Computed values

LaMg3Sb3 (R-3); HSE06+SOC; undoped conductivity over relaxation time (600 K): 0.00072 ×10¹⁸ per Ω m s; undoped conductivity over relaxation time (900 K): 0.028 ×10¹⁸ per Ω m s
DyMoO4Cl (C2/m); r2SCAN meta-GGA; electron Frohlich coupling: 3.81; electron polaron binding: 190 meV; electron polaron mass: 3.6 m_e; mean longitudinal polar phonon: 47 meV
Tl2Mn3Cl8 (C2/m); r²SCAN+U+rVV10 (remark: without LO-TO splitting); highest zone-center phonon frequency: 251 cm⁻¹
MgCoF6 (R-3), at a temperature of 300 K; r²SCAN+U; frequency below which heat is carried (50%): 73 cm-1; frequency below which heat is carried (90%): 179 cm-1